Simulation summary

coincidence interface of Cu(111) with W(110), commensurate 10:8 supercell, rotated 5.3°, with W strained -0.3%/-2.3% | r2SCAN (remark: an idealized interface) | lowest formation energy of an interfacial Cu vacancy (against bulk Cu) 0.94 eV | lowest formation energy of an interfacial Cu interstitial (against bulk Cu) 2.78 eV